DFT results

* GeSb₂Se₂Te₂ (R3m): WC (remark: doubtful: it includes the strain energy of another functional's geometry) formation energy -0.2 eV/atom
* BN (P-6m2): rev-vdW-DF2 (remark: doubtful) hole mass (harmonic mean over directions) 0.938 m_e
* FeCoNi (11-20) (P3m1), d_slab = 4.9 Å: PBEsol density of states within about 0.2 eV of the Fermi level 1.248 states/eV per atom, spin polarisation near the Fermi level -69.75 %, largest spin moment on one atom 2.890 μB
* ZrTiAl₂Sb₂ (F222), neutral titanium on the antimony site (Ti(Sb)), 36-atom simulation cell: PBE mean outward shift of the defect site's first shell of neighbours -0.052 Å, largest shift of a host atom 0.286 Å
* HfNbC₂ (R-3m): PBEsol volume 12 Å³/atom
* Ti₃Pt₂NiGe₃ (100) (I-4m2), d_slab = 4.1 Å: MACE-MPA-0 (machine-learned potential) surface energy 1.5 J/m2
* ordered GaP₀.₅Sb₀.₅ (11-20) (P3m1), d_slab = 8.3 Å: PBEsol (remark: doubtful: it includes the strain energy of another functional's geometry) surface energy 0.5 J/m2
* RbCd₃HgAs₃ (Pmm2): LAK (remark: doubtful: the gap is so narrow that the bands may be inverted) hole mass (harmonic mean over directions) 1.021 m_e
* MgZnBr4 (P2/m): PET-MAD-S 1.6+D3(BJ) (machine-learned potential) formation energy -1.5 eV/atom
* Li₂PdH₄ (101) (I4/mmm), d_slab = 11.0 Å: HSE06 calculated smallest direct gap 3.159 eV
* β-brass (CuZn) (Pm-3m), (110) surface, 10.3 Å film: PBEsol surface energy 1.4 J/m2
* Hf₃ZrCN₃ (11-20) (R3m), d_slab = 8.1 Å: PET-OMAD-S (machine-learned potential) surface energy 3.0 J/m2